Computed values

rVV10 gives a sheet of NiSe (space group R-3m) (2 layers) a cleaving energy of 0.58 J/m^2.
rVV10 predicts that an atomically thin sheet of RhBr3 (space group No. 12) (thickness of 2 layers) has a cleaving energy of 0.32 J/m^2.
HSE06+D3 gives an atomically thin sheet of BSe (space group No. 160) (thickness of 4 layers) a cleaving energy of 0.23 J/m^2.
rVV10 predicts that an atomically thin sheet of YSiTe3 (space group No. 162) (1L) has a cleaving energy of 0.34 J/m^2.
r²SCAN+rVV10 gives an atomically thin sheet of MoZnO4 (space group No. 15) (thickness of 2 layers) a cleaving energy of 0.44 J/m^2.
rVV10 gives an atomically thin sheet of NbZr3S8 (space group No. 166) (1L) a cleaving energy of 0.36 J/m^2.
rVV10 predicts that an atomically thin sheet of Bi2Sb2S3Te3 (space group No. 10) (thickness of 2 layers) has a cleaving energy of 0.38 J/m^2.
rVV10 gives an atomically thin sheet of Pd2PtTe3Se3 (space group No. 146) (1L) a cleaving energy of 0.74 J/m^2.
r²SCAN+D3(BJ) gives an atomically thin sheet of Ga6In2Se7S (space group No. 8) (thickness of 2 layers) a cleaving energy of 0.28 J/m^2.
rev-vdW-DF2 predicts that an atomically thin sheet of Nb2Se (space group No. 129) (thickness of 3 layers) has a cleaving energy of 0.50 J/m^2.
rVV10 predicts that an atomically thin sheet of HRhS2 (space group No. 31) (thickness of 3 layers) has a cleaving energy of 0.43 J/m^2.
PET-MAD-S 1.6+D3(BJ) (machine-learned potential) predicts that a sheet of NbS2F2 (space group P-1) (1 layer) has a cleaving energy of 0.32 J/m^2.
rVV10 gives an atomically thin sheet of PtHf3Se8 (space group No. 12) (thickness of 2 layers) a cleaving energy of 0.41 J/m^2.
PET-MAD-S 1.6+D3(BJ) (machine-learned potential) predicts that an atomically thin sheet of Sb6S4Te5 (space group No. 12) (thickness of 2 layers) has a cleaving energy of 0.34 J/m^2.
r²SCAN+D3(BJ) predicts that a sheet of HfSeHBr (space group R3m) (2 layers) has a cleaving energy of 0.45 J/m^2.
DFT (LDA) predicts that a sheet of As2Se3 (space group P-3m1) (3 layers) has a cleaving energy of 0.21 J/m^2.
r²SCAN+D3(BJ)-ATM+SOC predicts that an atomically thin sheet of GaInSTe (space group No. 160) (thickness of 2 layers) has a cleaving energy of 0.25 J/m^2.
r²SCAN+D3(BJ) gives an atomically thin sheet of Bi2BaO4 (space group No. 12) (1L) a cleaving energy of 0.38 J/m^2.
r²SCAN+D3(BJ) predicts that an atomically thin sheet of TaSn2TiS8 (space group No. 10) (thickness of 3 layers) has a cleaving energy of 0.35 J/m^2.
rVV10 gives an atomically thin sheet of Nb2PdTe6 (space group No. 12) (1L) a cleaving energy of 0.47 J/m^2.
rVV10 predicts that an atomically thin sheet of SnGeSe3 (space group No. 14) (thickness of 2 layers) has a cleaving energy of 0.49 J/m^2.
rVV10 predicts that an atomically thin sheet of Nb3TeCl7 (space group No. 164) (1L) has a cleaving energy of 0.31 J/m^2.
DFT (LDA) gives an atomically thin sheet of TiZrS2Se2 (space group No. 10) (1L) a cleaving energy of 0.34 J/m^2.
r²SCAN+D3(BJ) gives a sheet of ScTaO4 (space group P2/m) (1 layer) a cleaving energy of 0.31 J/m^2.
DFT (LDA) gives an atomically thin sheet of hexagonal BN (thickness of 2 layers) a cleaving energy of 0.16 J/m^2.
rVV10 gives an atomically thin sheet of GaTe (space group No. 166) (thickness of 2 layers) a cleaving energy of 0.33 J/m^2.
rVV10 predicts that an atomically thin sheet of Te2As2Se (space group No. 166) (thickness of 3 layers) has a cleaving energy of 0.45 J/m^2.
HSE06+D3 predicts that an atomically thin sheet of InAuTe2 (space group No. 49) (thickness of 2 layers) has a cleaving energy of 0.25 J/m^2.
DFT (LDA) predicts that an atomically thin sheet of SrGe2As2 (space group No. 166) (thickness of 3 layers) has a cleaving energy of 0.94 J/m^2.
r²SCAN+D3(BJ) predicts that an atomically thin sheet of SbP (space group No. 160) (thickness of 3 layers) has a cleaving energy of 0.74 J/m^2.
r²SCAN+rVV10 gives a sheet of TiCl2 (space group R3m) (3 layers) a cleaving energy of 0.29 J/m^2.
r²SCAN+D3(BJ) gives an atomically thin sheet of Sn2V2S3Se5 (space group No. 8) (thickness of 2 layers) (remark: doubtful) a cleaving energy of 0.37 J/m^2.